{"compound": "Bi2ScAlO6", "space_group": "R3", "method": "DFT-HSE06", "magnetization M [μ_B/atom]": 0.00}